Within r²SCAN+rVV10, the reaction Si-O + HCl → Si-Cl + H-O of one molecule with one Si-O bond in amorphous Si₂₈B₆P₄O₇₅ (BPSG, 3 B : 2 P : 14 Si) (precursor state, intact molecule beside a representative 1.61 Å bond in a 150° Si–O–Si bridge, target Si bound to 4 O, departing O to 2 Si) (remark: the glass is a bond-switching model) is found to have a separation between the Si under attack and the departing O of 1.61 Å, an internuclear distance r between the attacked silicon and the chlorine of the attacking molecule of 4.23 Å, a distance between the Cl of the molecule and the transferred H of 1.29 Å and a distance between the leaving O and the transferred H of 3.23 Å. The reaction Si-O + H2S → Si-SH + H-O of one molecule with one Si-O bond in Si₂N₂O with an amorphous structure (initial state with the molecule beside one typical 1.61 Å bond, which joins the target Si (neighbors: 1 O, 3 N) to the leaving O (neighbors: 2 Si, bond angle 163°)) was studied in r²SCAN+rVV10 (remark: a learned potential made the glass; other bonds change too), where its separation between the Si under attack and the departing O equals 1.63 Å, its internuclear distance r between the attacked silicon and the sulfur of the attacking molecule equals 3.21 Å, its distance between the S of the molecule and the transferred H equals 1.35 Å and its distance between the leaving O and the transferred H equals 3.87 Å. The reaction Si-O + CH3OH → Si-OCH3 + H-O of one molecule with one Si-O bond in a-SiOCN containing 11 at.% H (Si₄₀O₄₀N₁₈C₁₀H₁₄ cell) (initial state with the molecule beside one typical 1.62 Å bond, which joins the target Si (neighbors: 2 O, 2 N) to the leaving O (neighbors: 2 Si, bond angle 130°)) was studied in r²SCAN+rVV10 (remark: the glass is a bond-switching model), where its separation between the Si under attack and the departing O equals 1.60 Å, its internuclear distance r between the attacked silicon and the oxygen of the attacking molecule equals 4.09 Å, its distance between the O of the molecule and the transferred H equals 0.98 Å and its distance between the leaving O and the transferred H equals 3.66 Å. The reaction Si-O + CH3OH → Si-OCH3 + H-O of one molecule with one Si-O bond in Zn₂SiO₄ with an amorphous structure (after reaction, 1.66 Å bond chosen as representative, attacked SiO_4 site, leaving O bound to 2 Si and 1 Zn at 120° and 121° to the reacting bond) was studied in r²SCAN+rVV10 (remark: a learned potential made the glass; other bonds change too), where its separation between the Si under attack and the departing O equals 2.74 Å, its internuclear distance r between the attacked silicon and the oxygen of the attacking molecule equals 1.64 Å, its distance between the O of the molecule and the transferred H equals 3.18 Å and its distance between the leaving O and the transferred H equals 0.98 Å.